Calculated properties

Calculations on TiTa2Si5Ge [C2] with DFT (r2SCAN) yield an average DOS within approximately ±0.4 eV of the Fermi level of 0.257 states/eV per atom and an excess enthalpy over a mechanical mixture of C222 TiTa2Ge6 and C222 TiTa2Si6 of 9.165 meV/atom.
Calculations on Ta2W2VC5 [I4/mmm] with DFT (PBEsol) yield an average DOS within approximately ±0.4 eV of the Fermi level of 0.469 states/eV per atom.
With hybrid DFT (HSE06), we obtain for Zr2Si2TeSe [P4mm] an average DOS within approximately ±0.4 eV of the Fermi level of 0.129 states/eV per atom.
With DFT (PBEsol), we obtain for Ag at the Ni position (11-fold site) in Ni5Si2 [P2/m] (substituted fraction x = 1/20) an average DOS within approximately ±0.4 eV of the Fermi level of 0.563 states/eV per atom.
Calculations on Rh3Bi2S2 [I213] with DFT (PBEsol) yield an average DOS within approximately ±0.4 eV of the Fermi level of 0.502 states/eV per atom.
With MS-B86bl, we obtain for W2VSnS8 [Imm2] an average DOS within approximately ±0.4 eV of the Fermi level of 0.218 states/eV per atom, a degree of spin polarisation around EF of 31.79 % and a maximum spin magnetic moment on a single atom of 1.301 Bohr magnetons.
With hybrid DFT (HSE06), we obtain for Co substituting for Mo in MoNi3 [P63/mmc] (1 in 6) an average DOS within approximately ±0.4 eV of the Fermi level of 0.397 states/eV per atom, a degree of spin polarisation around EF of -1.42 %, a M_tot per cell of 2.365 Bohr magnetons and a maximum spin magnetic moment on a single atom of 2.432 Bohr magnetons.
With hybrid DFT (HSE06), we obtain for a neutral Ge-on-Ti antisite in Ti4Ir7Ge6 [Im-3m] (cell size N_atoms = 34) (remark: doubtful: the average over energy may be far from the value at the Fermi level itself, and can even change the other way) an average DOS within approximately ±0.4 eV of the Fermi level of 0.190 states/eV per atom.
Calculations on As at the Sn position in Ca2Pd4SnSi3 [P-4m2] (substituted fraction x = 1/4) with MVS yield an average DOS within approximately ±0.4 eV of the Fermi level of 0.440 states/eV per atom.
Calculations on a neutral Ti vacancy defect in MgTiCu4 [F-43m] (cell size N_atoms = 24) with v2-sregTM yield an average DOS within approximately ±0.4 eV of the Fermi level of 0.649 states/eV per atom.
With DFT (r2SCAN), we obtain for La4SnPTe2 [P2/m] an average DOS within approximately ±0.4 eV of the Fermi level of 0.344 states/eV per atom.
With HSE12s, we obtain for tetragonal Pt3Al [P4/mbm] an average DOS within approximately ±0.4 eV of the Fermi level of 0.431 states/eV per atom.